Calculated properties

PuNpN₃ [#12]
functional: r2SCAN meta-GGA
mean Bader basin volume (Np): 16.6 Å³
mean Bader basin volume (Pu): 19.4 Å³
mean Bader basin volume (N): 13.5 Å³